4H-SiC (P63mc), interstitial O next to interstitial O, 4H polytype, charge -1, spin 1/2, about C1 symmetry, nucleus: C with 4 Si at 1.86 to 1.90 Å, 2.92 Å from the atom with the most spin by PBEsol on HSE06 geometries (remark: this charge is never the stable one) -> ¹³C Fermi contact term a 7.98 MHz, dipolar ¹³C hyperfine coupling constant T (A∥ = a<sub>iso</sub> + 2T) 3.46 MHz, spin density integrated over the atom's Voronoi cell 0.031 electrons
C (Fd-3m), C self-interstitial, charge -1, spin 1/2, about C2v symmetry, nucleus: C with 4 C at 1.52 to 1.55 Å, 2.45 Å from the atom with the most spin, mean of 2 alike by DD-PBE0 on HSE06 geometries -> ¹³C Fermi contact term a 16.4 MHz, dipolar ¹³C hyperfine coupling constant T (A∥ = a<sub>iso</sub> + 2T) 1.20 MHz, spin density integrated over the atom's Voronoi cell 0.004 electrons